First-principles data

| compound | symmetry | system | experiment | method | remark | specific surface energy [J/m^2] |
|---|---|---|---|---|---|---|
| chalcopyrite CuAlSe2 | I-42d | (110) facet, slab thickness = 10.0 Å | - | PET-OMAD-S (machine-learned potential) | - | 0.41 |
| monoclinic Pd2TeSe3 | P21 | (100) facet, slab thickness = 6.1 Å | - | DFT (PBE) | - | 0.20 |
| orthorhombic Fe3Co | Cmmm | (010) facet, slab thickness = 4.0 Å | - | r2SCAN meta-GGA | doubtful: it includes the strain energy of another functional's geometry | 2.54 |
| MnP-type PtSi | - | (010) facet, slab thickness = 3.6 Å | - | DFT (PBEsol) | - | 1.39 |
| AlIn5As6 | Cm | (010) surface, 6.4 Å film | - | RPBE | doubtful: it includes the strain energy of another functional's geometry | 0.39 |
| orthorhombic Ag2GeS3 | Cmc21 | (100) facet, slab thickness = 5.8 Å | - | PBEsol+D3(BJ) | doubtful: it includes the strain energy of another functional's geometry | 0.50 |
| Sc2InN3 | P-3m1 | (10-10) surface, 5.6 Å film | - | SevenNet-0 (machine-learned potential) | - | 2.13 |
| tetragonal AlSb | I-4m2 | (100) facet, slab thickness = 13.7 Å | - | SevenNet-l3i5 (machine-learned potential) | - | 0.43 |
| CuAl7 | R-3m | (11-20) surface, 7.1 Å film | - | DFT (PBE) | - | 0.99 |
| hexagonal W2CSi | P-6m2 | (11-20) facet, slab thickness = 7.4 Å | - | PET-MAD-S 1.6 (machine-learned potential) | - | 3.10 |
| In | I4/mmm | (001) surface, 6.9 Å film | In (I4/mmm): mean surface energy 0.674 J/m² (high temperature, near melting point) | PW91 | doubtful: it includes the strain energy of another functional's geometry | 0.36 |
| baddeleyite-type TiO2 | - | (010) facet, slab thickness = 7.3 Å | TiO2 (rutile, P42/mnm): mean surface energy 2.2 J/m² (calorimetry) | SevenNet-l3i5 (machine-learned potential) | - | 1.47 |